DFT results

According to r²SCAN+SOC, a Ge dopant on an In site (GeIn) (site 1 of 2) in tetragonal In$_3$Pt$_{12}$Ta (P4/mmm, tetragonal) (on 1 of 6 sublattice sites) (remark: doubtful: it includes the strain energy of another functional's geometry) has an energy of substitution of 0.85 eV.

According to LDA, a Sb dopant on an As site (SbAs) in orthorhombic Ga$_4$N$_2$PAs (Amm2, orthorhombic) (on 1 of 6 sublattice sites) (remark: doubtful: it includes the strain energy of another functional's geometry) has an energy of substitution of 1.56 eV.

At the rVV10 level, a Cd dopant on a Fe site (CdFe) in CsCl-type FeCo (on 1 of 16 sublattice sites) (remark: doubtful: it includes the strain energy of another functional's geometry) shows an energy of substitution of 1.18 eV.

At the vdW-DF-cx level, a Te dopant on a Sb site (TeSb) (site 2 of 2) in orthorhombic Ga$_4$In$_4$As$_5$Sb$_3$ (Amm2, orthorhombic) (on 1 of 6 sublattice sites) (remark: doubtful: it includes the strain energy of another functional's geometry) shows an energy of substitution of -0.07 eV.

At the r²SCAN+rVV10 level, a F dopant on a S site (FS) (site 1 of 2) in orthorhombic Sr$_2$BaS$_3$ (Immm, orthorhombic) (on 1 of 15 sublattice sites) shows an energy of substitution of -0.50 eV.

At the PBEsol level, an Y dopant on a La site (YLa) in monoclinic Ru$_2$La$_2$CGe$_2$ (C2/m, monoclinic) (on 1 of 8 sublattice sites) shows an energy of substitution of -0.04 eV.

At the MACE-MPA-0 (machine-learned potential) level, a Cu dopant on a Mn site (CuMn) in tetragonal Ga$_2$Co$_2$Ir$_2$FeMn (P$\bar{4}$m2, tetragonal) (on 1 of 4 sublattice sites) shows an energy of substitution of 0.80 eV.

According to r2SCAN, an As dopant on a Cr site (AsCr) in Cu3Au-type Pt$_3$Cr (on 1 of 8 sublattice sites) (remark: doubtful) has an energy of substitution of 1.45 eV.

According to HSE06, Pb substituting for In (site 3 of 3) in Sc4In3N7 (Imm2) (1 in 6) (remark: doubtful: it includes the strain energy of another functional's geometry) has an energy of substitution of 2.90 eV.

According to r2SCAN, O substituting for B in AlB2 (P6/mmm) (1 in 36) (remark: doubtful) has an energy of substitution of -0.26 eV.

According to rMS-RPBEl, an Au dopant on a Hg site (AuHg) in tetragonal SnHgCs$_2$Te$_4$ (I$\bar{4}$2m, tetragonal) (on 1 of 4 sublattice sites) (remark: doubtful: it includes the strain energy of another functional's geometry) has an energy of substitution of 1.03 eV.

According to PBEsol, an In dopant on a Mn site (InMn) in tetragonal AlFe$_2$Mn (I4/mmm, tetragonal) (on 1 of 8 sublattice sites) has an energy of substitution of 1.74 eV.